First-principles data

Within r2SCAN+rVV10, La4PdPTe2 in #10 is found to have an electrons per atom (filled shells, La 5d) of 2.1, an electrons per atom (filled shells, La 4f) of 0.2, a band centre from the Fermi level (filled shells, La 4f) of -2.36 eV, an electrons per atom (filled shells, Pd 4d) of 9.2, a band centre from the Fermi level (filled shells, Pd 4d) of -3.46 eV and an electrons per atom (filled shells, P 3p) of 3.8. C7H11LaN10O6 in #24 was studied in r2SCAN+rVV10, where its electrons per atom (filled shells, La 5d) equals 1.1, its band centre from the valence band top (filled shells, La 5d) equals -3.10 eV, its electrons per atom (filled shells, La 4f) equals 0.2, its band centre from the valence band top (filled shells, La 4f) equals -2.04 eV, its electrons per atom (filled shells, C 2p) equals 2.5 and its band centre from the valence band top (filled shells, C 2p) equals -5.09 eV. Sr8Au2Sn in #12 was studied in r2SCAN, where its electrons per atom (filled shells, Au 5d) equals 9.8, its band centre from the Fermi level (filled shells, Au 5d) equals -4.69 eV, its electrons per atom (filled shells, Sn 5s) equals 1.8, its band centre from the Fermi level (filled shells, Sn 5s) equals -6.85 eV, its electrons per atom (filled shells, Sn 5p) equals 4.4 and its band centre from the Fermi level (filled shells, Sn 5p) equals -1.47 eV. B8S16 in P21/c was studied in r2SCAN+rVV10, where its electrons per atom (filled shells, B 2p) equals 2.3, its electrons per atom (filled shells, S 3p) equals 4.2 and its band centre from the valence band top (filled shells, S 3p) equals -3.42 eV. EuY2Te4 in #10 was studied in r2SCAN+rVV10, where its electrons per atom (filled shells, Eu 5d) equals 1.5, its electrons per atom (filled shells, Eu 4f) equals 6.9, its band centre from the Fermi level (filled shells, Eu 4f) equals -0.17 eV, its electrons per atom (filled shells, Y 4d) equals 1.8, its electrons per atom (filled shells, Te 5s) equals 1.7 and its band centre from the Fermi level (filled shells, Te 5s) equals -11.28 eV. Within r2SCAN, Ti6VSb in #38 is found to have an electrons per atom (filled shells, Ti 3d) of 3.0, a band centre from the Fermi level (filled shells, Ti 3d) of -1.30 eV, an electrons per atom (filled shells, V 3d) of 3.8, a band centre from the Fermi level (filled shells, V 3d) of -1.35 eV, an electrons per atom (filled shells, Sb 5s) of 1.5 and a band centre from the Fermi level (filled shells, Sb 5s) of -10.72 eV. Within r2SCAN+rVV10, HgAl2Cl8 in #15 is found to have an electrons per atom (filled shells, Hg 5d) of 10, a band centre from the valence band top (filled shells, Hg 5d) of -5.23 eV, an electrons per atom (filled shells, Al 3p) of 1.5, an electrons per atom (filled shells, Cl 3p) of 5.5 and a band centre from the valence band top (filled shells, Cl 3p) of -1.64 eV. La4PtTe3 in #65 was studied in r2SCAN+rVV10, where its electrons per atom (filled shells, La 5d) equals 2.1, its band centre from the Fermi level (filled shells, La 5d) equals -2.66 eV, its electrons per atom (filled shells, La 4f) equals 0.2, its band centre from the Fermi level (filled shells, La 4f) equals -2.46 eV, its electrons per atom (filled shells, Pt 5d) equals 8.9 and its band centre from the Fermi level (filled shells, Pt 5d) equals -3.48 eV. C10H8I2N2Zn in #15 was studied in r2SCAN+rVV10, where its electrons per atom (filled shells, C 2p) equals 2.8, its band centre from the valence band top (filled shells, C 2p) equals -5.28 eV, its electrons per atom (filled shells, I 5p) equals 5.6 and its band centre from the valence band top (filled shells, I 5p) equals -0.61 eV. Fe5Co3 in #123 was studied in r2SCAN, where its electrons per atom (filled shells, Fe 3d) equals 6.7, its band centre from the Fermi level (filled shells, Fe 3d) equals -3.12 eV, its electrons per atom (filled shells, Co 3d) equals 7.8 and its band centre from the Fermi level (filled shells, Co 3d) equals -2.90 eV. Within r2SCAN+rVV10, La3MnS6 in Cmc21 is found to have an electrons per atom (filled shells, La 5d) of 1.7, an electrons per atom (filled shells, La 4f) of 0.2, a band centre from the Fermi level (filled shells, La 4f) of -1.60 eV, an electrons per atom (filled shells, Mn 3d) of 5.3, a band centre from the Fermi level (filled shells, Mn 3d) of -2.95 eV and an electrons per atom (filled shells, S 3p) of 4.7. La6IrPt3 in #14 was studied in r2SCAN, where its electrons per atom (filled shells, La 5d) equals 2.0, its band centre from the Fermi level (filled shells, La 5d) equals -2.37 eV, its electrons per atom (filled shells, La 4f) equals 0.2, its band centre from the Fermi level (filled shells, La 4f) equals -2.52 eV, its electrons per atom (filled shells, Ir 5d) equals 8.0 and its band centre from the Fermi level (filled shells, Ir 5d) equals -2.96 eV. Y6Ni2Rh in #71 was studied in r2SCAN, where its electrons per atom (filled shells, Y 4d) equals 2.1, its band centre from the Fermi level (filled shells, Y 4d) equals -1.56 eV, its electrons per atom (filled shells, Ni 3d) equals 8.9, its band centre from the Fermi level (filled shells, Ni 3d) equals -1.99 eV, its electrons per atom (filled shells, Rh 4d) equals 8.4 and its band centre from the Fermi level (filled shells, Rh 4d) equals -2.33 eV. Sr12As6N in #148 was studied in r2SCAN+rVV10, where its electrons per atom (filled shells, As 4s) equals 1.8, its band centre from the Fermi level (filled shells, As 4s) equals -10.38 eV, its electrons per atom (filled shells, As 4p) equals 4.9, its band centre from the Fermi level (filled shells, As 4p) equals -2.32 eV, its electrons per atom (filled shells, N 2p) equals 4.9 and its band centre from the Fermi level (filled shells, N 2p) equals -2.32 eV. Sc3Mg3Ag2 in #47 was studied in r2SCAN, where its electrons per atom (filled shells, Sc 3d) equals 2.0, its band centre from the Fermi level (filled shells, Sc 3d) equals -1.22 eV, its electrons per atom (filled shells, Ag 4d) equals 9.8 and its band centre from the Fermi level (filled shells, Ag 4d) equals -5.11 eV. RbScGeTe3 in #11 was studied in r2SCAN+rVV10, where its electrons per atom (filled shells, Rb 4p) equals 6.0, its band centre from the valence band top (filled shells, Rb 4p) equals -11.62 eV, its electrons per atom (filled shells, Sc 3d) equals 1.7, its band centre from the valence band top (filled shells, Sc 3d) equals -2.13 eV, its electrons per atom (filled shells, Ge 4s) equals 1.7 and its band centre from the valence band top (filled shells, Ge 4s) equals -7.73 eV. Sr3CuIrO6 in #15 was studied in r2SCAN, where its electrons per atom (filled shells, Cu 3d) equals 9.3, its band centre from the valence band top (filled shells, Cu 3d) equals -3.11 eV, its electrons per atom (filled shells, Ir 5d) equals 6.7, its band centre from the valence band top (filled shells, Ir 5d) equals -3.65 eV, its electrons per atom (filled shells, O 2p) equals 5.1 and its band centre from the valence band top (filled shells, O 2p) equals -3.69 eV. CrPt2Cu in I4/mmm was studied in r2SCAN, where its electrons per atom (filled shells, Cr 3d) equals 4.9, its band centre from the Fermi level (filled shells, Cr 3d) equals -2.19 eV, its electrons per atom (filled shells, Pt 5d) equals 9.0, its band centre from the Fermi level (filled shells, Pt 5d) equals -3.66 eV, its electrons per atom (filled shells, Cu 3d) equals 9.7 and its band centre from the Fermi level (filled shells, Cu 3d) equals -2.59 eV. Within r2SCAN, ZnCm6Si2S14 in P3 is found to have an electrons per atom (filled shells, S 3p) of 4.7 and a band centre from the valence band top (filled shells, S 3p) of -2.21 eV. Within r2SCAN, Ti3NbNi12 in #123 is found to have an electrons per atom (filled shells, Ti 3d) of 2.9, a band centre from the Fermi level (filled shells, Ti 3d) of -3.45 eV, an electrons per atom (filled shells, Nb 4d) of 4.4, a band centre from the Fermi level (filled shells, Nb 4d) of -4.05 eV, an electrons per atom (filled shells, Ni 3d) of 8.8 and a band centre from the Fermi level (filled shells, Ni 3d) of -2.88 eV. LiCa3Si2N5 in #15 was studied in r2SCAN, where its electrons per atom (filled shells, Si 3p) equals 1.2, its band centre from the valence band top (filled shells, Si 3p) equals -4.34 eV, its electrons per atom (filled shells, N 2p) equals 4.7 and its band centre from the valence band top (filled shells, N 2p) equals -2.38 eV. Within r2SCAN, Sc6RuRh in #139 is found to have an electrons per atom (filled shells, Sc 3d) of 1.8, a band centre from the Fermi level (filled shells, Sc 3d) of -1.41 eV, an electrons per atom (filled shells, Ru 4d) of 7.6, a band centre from the Fermi level (filled shells, Ru 4d) of -2.23 eV, an electrons per atom (filled shells, Rh 4d) of 8.4 and a band centre from the Fermi level (filled shells, Rh 4d) of -3.00 eV. NiPt5Cu6 in Immm was studied in r2SCAN, where its electrons per atom (filled shells, Ni 3d) equals 8.8, its band centre from the Fermi level (filled shells, Ni 3d) equals -1.77 eV, its electrons per atom (filled shells, Pt 5d) equals 9.2, its band centre from the Fermi level (filled shells, Pt 5d) equals -3.10 eV, its electrons per atom (filled shells, Cu 3d) equals 9.7 and its band centre from the Fermi level (filled shells, Cu 3d) equals -2.46 eV. La2Sc3Sn4 in P21/c was studied in r2SCAN, where its electrons per atom (filled shells, Sn 5s) equals 1.4, its band centre from the Fermi level (filled shells, Sn 5s) equals -7.31 eV, its electrons per atom (filled shells, Sn 5p) equals 3.1 and its band centre from the Fermi level (filled shells, Sn 5p) equals -2.02 eV. La3NiPt in #12 was studied in r2SCAN, where its electrons per atom (filled shells, Pt 5d) equals 8.9 and its band centre from the Fermi level (filled shells, Pt 5d) equals -3.57 eV. Hf4C2BiS in #187 was studied in r2SCAN, where its electrons per atom (filled shells, Hf 5d) equals 3.0, its band centre from the Fermi level (filled shells, Hf 5d) equals -3.84 eV, its electrons per atom (filled shells, C 2p) equals 3.3, its band centre from the Fermi level (filled shells, C 2p) equals -4.07 eV, its electrons per atom (filled shells, Bi 6s) equals 1.7 and its band centre from the Fermi level (filled shells, Bi 6s) equals -11.87 eV. ScW2Al4 in #139 was studied in r2SCAN, where its electrons per atom (filled shells, Sc 3d) equals 1.9, its band centre from the Fermi level (filled shells, Sc 3d) equals -1.96 eV, its electrons per atom (filled shells, W 5d) equals 5.2, its band centre from the Fermi level (filled shells, W 5d) equals -2.56 eV, its electrons per atom (filled shells, Al 3p) equals 2.3 and its band centre from the Fermi level (filled shells, Al 3p) equals -3.61 eV. Within r2SCAN+rVV10, Ce2PuBr8 in #12 is found to have an electrons per atom (filled shells, Br 4p) of 5.3 and a band centre from the Fermi level (filled shells, Br 4p) of -4.56 eV. Within r2SCAN, KSbF4 in #59 is found to have an electrons per atom (filled shells, F 2p) of 5.7 and a band centre from the valence band top (filled shells, F 2p) of -3.46 eV. LaGdZn2As2O2 in #99 was studied in r2SCAN, where its electrons per atom (filled shells, As 4p) equals 4.4, its band centre from the valence band top (filled shells, As 4p) equals -2.62 eV, its electrons per atom (filled shells, O 2p) equals 4.7 and its band centre from the valence band top (filled shells, O 2p) equals -3.99 eV. Within r2SCAN, VCrPd6 in #123 is found to have an electrons per atom (filled shells, V 3d) of 3.7, a band centre from the Fermi level (filled shells, V 3d) of -1.97 eV, an electrons per atom (filled shells, Cr 3d) of 4.8, a band centre from the Fermi level (filled shells, Cr 3d) of -1.69 eV, an electrons per atom (filled shells, Pd 4d) of 9.3 and a band centre from the Fermi level (filled shells, Pd 4d) of -2.95 eV. KCuHfS3 in #63 was studied in r2SCAN, where its electrons per atom (filled shells, K 3p) equals 6.0, its band centre from the valence band top (filled shells, K 3p) equals -14.12 eV, its electrons per atom (filled shells, Cu 3d) equals 9.7, its band centre from the valence band top (filled shells, Cu 3d) equals -2.44 eV, its electrons per atom (filled shells, Hf 5d) equals 2.7 and its electrons per atom (filled shells, S 3p) equals 4.8.